DFT results

Within DFT-r2SCAN, LuPd2Ge [Pnma] is found to have a formation enthalpy of -0.9 eV atom⁻¹. triclinic La$_4$PtSi$_5$O$_{18}$ [No. 1] was studied in DFT-r2SCAN, where its density ρ equals 4.96 g/cm^3, its formation energy ΔE$_{cp}$ relative to the most competing phases equals 142 meV atom⁻¹ and its cohesive energy equals 6.42 eV atom⁻¹. Within DFT-r2SCAN, the (10$\bar{1}$0) face of hexagonal YCo$_3$Ga$_2$ [No. 191] is found to have a H adsorption energy (r2SCAN) of -1.05 eV, a DFT-r2SCAN CH$_3$ adsorption energy of -0.20 eV and a r²SCAN adsorption energy difference ΔE_H − ΔE_CH$_3$ of -0.85 eV. orthorhombic germanium ditelluride (GeTe$_2$) [No. 43] was studied in G0W0 from r2SCAN, where its bandgap calculated with G0W0 equals 1.47 eV. As measured, GeTe2 (phase not stated) has an optical gap of 0.7 eV (film, crystallised by annealing at 200 C, 100 nm thick, Tauc plot). The (011) face of orthorhombic Mg$_7$Pt$_2$Au$_2$ [No. 44] was studied in DFT-r2SCAN, where its surface energy per unit area equals 1.0 J/m2. Within DD-RSH-CAM with spin-orbit coupling, GaVO4 [I-4] is found to have a calculated DD-RSH-CAM E$_g$(min. direct) − E$_g$(fundamental) of 0.27 eV. Within DFT-r2SCAN, tetragonal Ti$_8$Ni$_8$H [No. 123] (spin polarization neglected) is found to have a density ρ of 6.57 g/cm^3, a cohesive energy of 4.87 eV atom⁻¹ and a density of states at the Fermi level of 1.10 per eV per atom. Within DFT-r2SCAN, tetragonal MnNi$_5$P [No. 123] is found to have a density ρ of 7.93 g/cm^3, a formation energy ΔE$_{cp}$ relative to the most competing phases of 18 meV atom⁻¹, a cohesive energy of 4.61 eV atom⁻¹ and a density of states at the Fermi level of 0.48 per eV per atom.